crystal  space group  system  functional  result
wurtzite AlN  P63mc  S on N's site next to a vacancy of N, charge -1, spin 1/2, about C1 symmetry, nucleus: N with 4 Al at 1.86 to 1.97 Å, 1.97 Å from the atom with the most spin  HSE06  isotropic hyperfine parameter A_iso of ¹⁴N 30.2 MHz; axial part b of the ¹⁴N hyperfine interaction (A∥ = a_iso + 2b) 2.43 MHz; quadrupolar coupling constant CQ for nitrogen-14 -0.27 MHz; η_EFG 0.25; N↑ − N↓ in the atom's Voronoi cell 0.061 electrons; s-orbital spin population in the atom's PAW sphere 0.010 electrons
β-Si3N4  P63/m  interstitial Ir, charge +2, spin 1/2, about Ci symmetry, nucleus: N with 3 Si at 1.78 to 1.81 Å and 1 Ir at 2.26 Å, 2.26 Å from the atom with the most spin, mean of 2 alike  PBEsol on HSE06 geometries  isotropic hyperfine parameter A_iso of ¹⁴N 2.72 MHz; axial part b of the ¹⁴N hyperfine interaction (A∥ = a_iso + 2b) 0.48 MHz; quadrupolar coupling constant CQ for nitrogen-14 0.91 MHz; N↑ − N↓ in the atom's Voronoi cell 0.005 electrons